DFT results

Q: What does PBEsol ΔSCF on r²SCAN+rVV10 geometries give for a surface Y atom (bonded to 6 O, and to O of the adsorbate; 1.5 Å below the adsorbate-free surface's top heavy atom) beside reacted acetic acid (split into C2H3O2 (on Y) and H (on O)) on hydroxyl-terminated bixbyite Y$_2$O$_3$(111) with 3.1 bridging OH groups per square nanometer (adsorbed at an areal density of 0.52/nm²) (remark: its lab check passed, but had no case like this; its calibration, in a metal, may not carry over; other products may be lower; less sure for a transition metal in a compound)?
A: The E$_B$(Y 3d5/2) (adsorbate-free surface E$_{vac}$ = 0, calibrated to one experimental line) is 160.32 eV.